First-principles data

With r2SCAN+rVV10, we obtain for P4/nmm CuMnAs(001) on P4/mmm BaNb4O6(100) an ideal work of separation of 2.36 J/m^2, a shortest interatomic distance across the interface of 2.12 angstrom and a ΔΦ (CuMnAs relative to BaNb4O6) of 1.54 eV.

Calculations on the baddeleyite-type HfO2(111)/Pd(111) interface with r2SCAN+rVV10 with HSE06 band edges yield a Schottky barrier to the conduction band of 2.47 eV.

Calculations on monoclinic RuEuSi2 (P21/m) with r2SCAN yield a maximum magnetic moment on an individual atom of 6.67 μ_B, a magnetisation μ0M of 0.00 T, a spin polarization ratio at the Fermi energy (absolute value) of 0.00 % and an energy gain of the FM state over the most stable alternative spin configuration of -22 meV per magnetic atom.

Calculations on the cubic ZrN(100)/rhombohedral AlF3(10-14) interface with r2SCAN+rVV10 with HSE06 band edges (remark: this method failed a lab check: a barrier's change between two metals on one substrate) yield a Schottky barrier to the conduction band of 2.29 eV and a Schottky barrier to the valence band of 8.45 eV.

Calculations on a MoSSe/PtSeS van der Waals heterostructure with HSE06 with r2SCAN's spin-orbit shift yield a calculated energy gap of PtSeS of 2.11 eV and a calculated energy gap of MoSSe of 1.94 eV.

With r2SCAN+rVV10, we obtain for half-Heusler LiZnN(110) covered by fcc Au(110) a shortest interatomic distance across the interface of 2.17 angstrom and an interfacial dipole of 1.35 eV.

Calculations on cubic LiBr(100)/orthorhombic CaTiO3(010) with r2SCAN+rVV10 with HSE06 band edges yield a ΔEv (LiBr relative to CaTiO3) of 0.896 eV and a ΔEc (LiBr relative to CaTiO3) of 3.10 eV.

With r2SCAN+rVV10 with HSE06 band edges, we obtain for apatite Ca5P3O12F(0001)/hexagonal MoS2(0001) a ΔEv (Ca5P3O12F relative to MoS2) of -1.54 eV and a ΔEc (Ca5P3O12F relative to MoS2) of 4.56 eV.

With r2SCAN+rVV10, we obtain for 1:2 ordered perovskite Ba3MgNb2O9(01-11) covered by cubic BaZrO3(100) an ideal work of separation of 2.77 J/m^2, a shortest interatomic distance across the interface of 1.99 angstrom and an interfacial dipole of -2.46 eV.

With r2SCAN+rVV10, we obtain for cubic YH2(111) covered by cubic YMg(111) an ideal work of separation of 1.22 J/m^2, a shortest interatomic distance across the interface of 2.14 angstrom and a ΔΦ (YMg relative to YH2) of -0.0507 eV.

With r2SCAN+rVV10, we obtain for rhombohedral CaCO3(10-14) covered by fcc Pt(111) (remark: this method failed a lab check: work of separation) an ideal work of separation of 0.763 J/m^2.

Calculations on trigonal CaCd2P2(0001)/rhombohedral ZnGeO3(0001) with r2SCAN+rVV10 with HSE06 band edges yield a ΔEv (CaCd2P2 relative to ZnGeO3) of 2.67 eV and a ΔEc (CaCd2P2 relative to ZnGeO3) of -0.176 eV.

With r2SCAN, we obtain for the (510) monoclinic Co7Fe3 surface (C2/m) a specific surface energy of 2.5 J/m^2.

With r2SCAN, we obtain for V3Si on top of InP(001) an interfacial energy of 0.724 J/m^2.

Calculations on orthorhombic NdGaO3(100) covered by orthorhombic GeSe(001) with r2SCAN+rVV10 yield an ideal work of separation of 0.737 J/m^2, a shortest interatomic distance across the interface of 1.87 angstrom and an interfacial dipole of -0.116 eV.

With r2SCAN+rVV10, we obtain for Hf2C (P42/mnm) a work of adhesion Wad on MgO(001) (r2SCAN+rVV10) of 0.98 J/m^2 and an adhesion-to-cohesion ratio for contact with MgO(001) at the r²SCAN-rVV10 level of 0.21.

With r2SCAN+rVV10, we obtain for cubic LaAlO3(110) covered by hexagonal MoS2(0001) an ideal work of separation of 0.422 J/m^2, a shortest interatomic distance across the interface of 2.86 angstrom and an interfacial dipole of 0.134 eV.

With r2SCAN+rVV10 with HSE06 band edges, we obtain for the orthorhombic Ir2Si(010)/half-Heusler HoNiSb(110) interface (remark: this method failed a lab check: a barrier's change between two metals on one substrate; 4f levels left out) a Schottky barrier to the conduction band of 0.128 eV and a Schottky barrier to the valence band of 0.286 eV.

Calculations on a ZnxCd1−xSe (x = 0.375)/Zn0.6875Cd0.3125S0.375Se0.625 heterostructure (substrate: InP(001)) with HSE06 + spin-orbit coupling yield a ΔEc (Zn0.6875Cd0.3125S0.375Se0.625 relative to Zn0.375Cd0.625Se) of 0.285 eV, a ΔEv (Zn0.375Cd0.625Se relative to Zn0.6875Cd0.3125S0.375Se0.625) of 0.0646 eV, a calculated energy gap of Zn0.375Cd0.625Se of 1.62 eV and a calculated energy gap of Zn0.6875Cd0.3125S0.375Se0.625 of 1.97 eV.

With r2SCAN+rVV10, we obtain for Pmn21 WTe2(001) on Fd-3m ZnRh2O4(111) a shortest interatomic distance across the interface of 2.58 angstrom and an interfacial dipole of 0.289 eV.

With r2SCAN+rVV10 with HSE06 band edges, we obtain for the rhombohedral SrSn2As2(0001)/tetragonal Ba2ZrO4(001) interface (remark: this method failed a lab check: a barrier's change between two metals on one substrate) a Schottky barrier to the conduction band of 2.89 eV and a Schottky barrier to the valence band of 1.72 eV.

Calculations on I41md NbP(001) on Cmcm KCuO2(010) with r2SCAN+rVV10 with HSE06 band edges (remark: this method failed a lab check: a barrier's change between two metals on one substrate) yield a Schottky barrier to the conduction band of 0.386 eV and a Schottky barrier to the valence band of 2.56 eV.

With HSE06 + spin-orbit coupling, we obtain for an In0.5Al0.125Ga0.375P/In0.5Al0.375Ga0.125P heterostructure (substrate: GaAs(001)) a ΔEc (In0.5Al0.375Ga0.125P relative to In0.5Al0.125Ga0.375P) of 0.00981 eV, a ΔEv (In0.5Al0.125Ga0.375P relative to In0.5Al0.375Ga0.125P) of 0.101 eV, a calculated energy gap of In0.5Al0.125Ga0.375P of 2.06 eV and a calculated energy gap of In0.5Al0.375Ga0.125P of 2.17 eV.

With r2SCAN+rVV10, we obtain for cubic HfO2(110) covered by cubic BaZrO3(110), coincidence cell 3 an ideal work of separation of 2.15 J/m^2, a shortest interatomic distance across the interface of 2.01 angstrom and an interfacial dipole of 0.0756 eV.

Calculations on half-Heusler YPtSb(110)/cubic Si(110) with r2SCAN+rVV10 with HSE06 band edges yield a ΔEv (YPtSb relative to Si) of 0.569 eV and a ΔEc (YPtSb relative to Si) of 0.0961 eV.

Calculations on a BiOCl/MoSeS van der Waals heterostructure with HSE06 with r2SCAN's spin-orbit shift yield a calculated energy gap of MoSeS of 1.94 eV and a calculated energy gap of BiOCl of 3.51 eV.

Calculations on Pnma Nb2C(100) on R-3c ScBO3(10-14) with r2SCAN+rVV10 yield a shortest interatomic distance across the interface of 2.06 angstrom and an interfacial dipole of 0.0163 eV.

With r2SCAN, we obtain for Ca3V in contact with amorphous HfO2 (remark: a learned potential made the glass) a workfunction of the detached gate metal of 2.90 eV.

With r2SCAN+rVV10, we obtain for cubic Tl2PtCl6(110) covered by rhombohedral AlF3(10-14) an ideal work of separation of 0.527 J/m^2, a shortest interatomic distance across the interface of 2.44 angstrom and an interfacial dipole of 1.71 eV.

With r2SCAN+rVV10, we obtain for R32 Ni3S2(10-11) on R32 Ni3Se2(10-11) an ideal work of separation of 1.86 J/m^2, a shortest interatomic distance across the interface of 2.24 angstrom and a ΔΦ (Ni3S2 relative to Ni3Se2) of 0.0678 eV.

Calculations on the cubic TiW(110) [bcc (110)]/tetragonal BaSrTi2O6(100) [perovskite (110)] interface with r2SCAN+rVV10 with HSE06 band edges (remark: this method failed a lab check: a barrier's change between two metals on one substrate) yield a Schottky barrier to the conduction band of 0.0744 eV and a Schottky barrier to the valence band of 3.23 eV.

With r2SCAN+rVV10 with HSE06 band edges, we obtain for P41212 TeO2(101) on P63/mmc MoSe2(0001) a ΔEv (TeO2 relative to MoSe2) of -1.67 eV and a ΔEc (TeO2 relative to MoSe2) of 1.05 eV.